Simulation summary

Task: estimate the DFT (r2SCAN) result for a vanadium atom occupying a titanium lattice site in Ca1 Ge1 O5 Ti1 (space group C2/c) (substitution level 1/4).
Answer: total spin moment m_s of the cell 1 μB and maximum local spin moment 0.842 μB